{"formula": "MnS2", "sg": "P63mc", "case": "spins up-up-down-down", "xc": "MS-PBEl", "magnetic moment per atom [μ_B/atom]": 0.00}
{"formula": "C14H8Fe2N6O4S4", "sg": "P-1", "xc": "LDA+U", "magnetic moment per atom [μ_B/atom]": 0.05}
{"formula": "Pt₃PdCo₄", "sg": "#99", "xc": "PBEsol+SOC", "magnetic moment per atom [μ_B/atom]": 1.05}
{"formula": "Rb₂VBr₅", "sg": "#107", "xc": "LDA", "magnetic moment per atom [μ_B/atom]": 0.25}